Computed values

[r2SCAN+rVV10] PtAsS (space group Pmn21, #31): density of states within about 0.2 eV of the Fermi level = 0.564 states/eV per atom
[r2SCAN meta-GGA] In-Ag compound InAg3 (space group Pmmm, #47): phonon-limited resistivity at 300 K = 6.0 μΩ cm
[optB88-vdW] Ag2CdTiS2Te2 (space group Fmm2) (remark: doubtful: it includes the strain energy of another functional's geometry): formation energy = -0.51 eV/atom
[DFT-LDA] LiBa4B3N6 (space group Im-3m, #229): lowest optical phonon at the zone centre (negative if imaginary) = -164.0 cm⁻¹, mean electronic relative permittivity = 4.578, long-wavelength refractive index (mean over directions) = 2.140, birefringence (extraordinary less ordinary index) = 0.000